We ran HSE06 hybrid DFT on interstitial-type H defect near the interface of a monoclinic ZrO$_{2}$(001) layer on non-crystalline SiO$_{2}$ (amorphous SiO$_{2}$ layer, 0.4 Å away from interface 1, bonded to 1 oxygen when the charge is +1 and to 2 zirconium when it is -1) (remark: one site in one model; shallow levels aren't counted; its depth differs with its charge) and found that its stable charge with the Fermi level at the VBM of monoclinic ZrO2 is 1 e and its stable charge with the Fermi level at the CBM of monoclinic ZrO2 is -1 e.